First-principles data

At the r2SCAN level, ordered WS₁.₅Se₀.₅ in P6̄m2, hexagonal (ordering with P6̄m2 symmetry, 20% of pairs unlike) (remark: doubtful: it includes the strain energy of another functional's geometry) shows a total energy with respect to the P3̄m1 configuration with 20% unlike-atom pairs of -0.025 meV atom⁻¹.
According to LDA, ordered WS₀.₅Se₁.₅ in P3̄m1, trigonal (ordering with P3̄m1 symmetry, 5% of pairs unlike) (remark: doubtful: it includes the strain energy of another functional's geometry) has a total energy with respect to the P3̄m1 configuration with 20% unlike-atom pairs of 0.172 meV atom⁻¹.
According to LDA, ordered MoSe₀.₅Te₁.₅ in P3̄m1, trigonal (ordering with P3̄m1 symmetry, 5% of pairs unlike) (remark: doubtful: it includes the strain energy of another functional's geometry) has a total energy with respect to the P3̄m1 configuration with 20% unlike-atom pairs of 0.680 meV atom⁻¹.